DFT results

With PBEsol, we obtain for LuSc2N (R-3m) (remark: without LO-TO splitting) an ω_max(Γ) of 455 1/cm.